Crystal  Symmetry  Case  Method  Remark  Result
Sr₂NiCuP₂  P6̄m2  -  r2SCAN  -  enthalpy of formation -0.95 eV/atom
SnSiC₄P₈  P4̄3m  -  r2SCAN  -  enthalpy of formation 1.42 eV/atom
Cu2HgSnSeS2Te  Cm  -  HSE06  doubtful  calculated minimum vertical band gap 0.498 eV
Pb₂HgSnS₄  R3̄m  -  TM  -  calculated band gap E_g 0.36 eV
Ge2S3Se  Cm  -  CAM-B3LYP  -  calculated band gap E_g 5.49 eV
Sc₄Co₂NiZn  R3̄m  +3% [11̄00] uniaxial strain  HSE06  -  cell volume per atom 16.2 Å³/atom
BaK₂GeSSe₃  P1  -  PBEsol  -  electron effective mass 0.50 mₑ
BiSbSTe2  Cm  -  PBEsol  -  a 18.81 Å; cell parameter along the b axis 4.198 Å; c lattice constant 7.543 Å; ρ_calc 6.953 g/cm^3; mean nearest-neighbour distance 2.802 Å; ∠(a, c) of the conventional cell 97.61 degrees